Simulation summary

r2SCAN predicts that a (110) slab of TiPdNiSn (space group #216) (11.0 Å film) has a theoretical band gap of 0.0 eV.
HSE06 gives a neutral V$_\text{Te}$ center (next to 6 Sr) in ordered Sr$_{0.8}$Ca$_{0.2}$Te (space group #139) (30-atom cell) a theoretical widest gap near the Fermi level of 1.533 eV, a theoretical gap between filled and empty levels of 0.515 eV, a net spin moment of the cell of 0.000 μB and a largest spin moment on one atom of 0.000 μB.
r2SCAN predicts that Ta$_5$Mo$_3$ (space group #123) has a density of states within about 0.2 eV of the Fermi level of 0.890 states/eV per atom.
r2SCAN+D3(BJ) gives a sheet of Cu2SnBr6 (space group R-3) (1 layer) an energy of formation of -0.7 eV per atom.
HSE06 predicts that a neutral V$_\text{C}$ center in Sc$_8$C$_2$O (space group #12) (33-atom cell) has a density of states within about 0.4 eV of the Fermi level of 0.819 states/eV per atom.
SCAN+rVV10 gives AtCl$_3$ (space group #36) an energy of formation of -0.6 eV per atom.
r2SCAN gives Ge11Si (space group Pm) a lattice constant a of 6.915 Å, a lattice constant b of 4.001 Å and a lattice constant c of 9.782 Å.
PET-OMat-S (machine-learned potential) gives Ti$_3$TaNb$_2$Ge$_4$ (space group #38) a transverse speed of sound in a polycrystal of 3.183 km/s and an elastic Debye temperature of 414.4 K.